Ru5CoAl6 in P4/mmm, neutral N interstitial, 24-atom cell, from the pure elements by MACE-MPA-0 (machine-learned potential) -> formation energy 0.95 eV
Mn₂CaNAs in Cmcm, neutral Ca vacancy (V_{Ca}), 30-atom cell, chemical potentials of the pure elements by GAM (remark: doubtful: it includes the strain energy of another functional's geometry) -> formation energy 2.92 eV
Mg2NiO4 in Cmmm by LDA -> calculated VBM–CBM gap 1.08 eV
FeRh2Sn in I4/mmm, (100) surface, 4.1 Å film by PBEsol -> net magnetization 1.00 μB per atom
Ni₂HfAs₂ in P3̄m1 by HISS -> D(E) averaged from about 0.4 eV below to about 0.4 eV above E_F 0.341 states/eV per atom
La₂OSe₂(100) in Cmc2₁, d_slab = 4.2 Å by LDA -> CBM depth below vacuum 3.33 eV
Ruddlesden-Popper distrontium titanate in I4/mmm, Gd atom occupying a Sr lattice site (Gd_{Sr}), 1 of 10 replaced by PBEsol -> unit cell dimension a 3.875 Å, lattice constant c 12.40 Å, mean dopant-site bond length (CN = 9) 2.544 Å, volume change per atom -0.553 %
PtFe₃N in R3̄m, P atom occupying a N lattice site (P_{N}), 1 of 7 replaced by PBEsol -> D(E) averaged from about 0.4 eV below to about 0.4 eV above E_F 0.932 states/eV per atom, spin polarization P close to the Fermi level -46.04 %, total spin magnetic moment of the cell 54.08 μ_B, largest single-site spin moment (m_max) 2.398 μ_B
Sr₆GeN₂ in C2/m by rev-vdW-DF2 (remark: doubtful: it includes the strain energy of another functional's geometry) -> E_f -0.56 eV atom⁻¹
ZnBa₂O₃ in C2/c, Mn atom occupying a Zn lattice site (Mn_{Zn}), 1 of 4 replaced by WC (remark: doubtful: differences from other cells or methods may come from unequal k-meshes, smearings or other settings) -> largest single-site spin moment (m_max) 4.291 μ_B
MgLaSn in I4/mmm, neutral O interstitial, 30-atom cell by MS-B86bl (remark: doubtful: the average over energy may be far from the value at the Fermi level itself, and can even change the other way) -> D(E) averaged from about 0.4 eV below to about 0.4 eV above E_F 0.467 states/eV per atom
Al₂Cr(001) in I4₁/amd, d_slab = 17.3 Å by LDA -> net magnetization 0.89 μB per atom
Sn₂ZnHf₆, (101̄0)-cut slab, ≈13-Å-thick layer with the outermost Sn substituted by Pb, indices in the ordered crystal's lattice basis by r2SCAN (remark: doubtful: the average over energy may be far from the value at the Fermi level itself, and can even change the other way) -> D(E) averaged from about 0.2 eV below to about 0.2 eV above E_F 0.927 states/eV per atom
W₅V₃ in Im3̄m, Ti atom occupying a W lattice site (Ti_{W}) (next to 6 V and 2 W), 1 of 20 replaced by r2SCAN -> unit cell dimension a 6.193 Å, mean dopant-site bond length (CN = 8) 2.705 Å, volume change per atom 0.090 %
ReLiO₃ in R3c, neutral Re antisite on the Li site (Re_{Li}), supercell of 40 atoms by r2SCAN+SOC -> D(E) averaged from about 0.4 eV below to about 0.4 eV above E_F 0.431 states/eV per atom
B₆N₅P in Pmm2, neutral P vacancy (V_{P}), supercell of 48 atoms by HSE06 -> calculated largest energy gap near the Fermi level 2.939 eV, calculated E_gap (HOMO-LUMO) 0.000 eV